Calculated properties

crystal	case	method	average Zn–N bond distance to the ligand ring [Å]	average Zn–O(hydroxide) bond length [Å]	average Zn–OH₂ bond length [Å]	number of hydrogen bonds donated to outer-sphere water molecules	no. of H-bonds accepted from outer H₂O
[Zn(C7H6N2)(OH)(H2O)2]⁺(aq)	tetrahedral, singlet, ligand bound by 1 ring N, protonated at ring N; ligand, in any protonation state: benzimidazole	B3LYP-D4/C-PCM with 12 explicit outer waters	2.000	1.938	2.024	5	3